r2SCAN meta-GGA gives Li2O2 in Pnma an average on-site harmonic force constant for lithium of 73 N/m and an average on-site harmonic force constant for oxygen of 197 N/m.
r2SCAN meta-GGA predicts that Ca2ScVO6 in P21/c (at 300 K) has an ω at 50% κph accumulation (100 nm grains) of 128 cm⁻¹ and an ω at 90% κph accumulation (100 nm grains) of 318 cm⁻¹.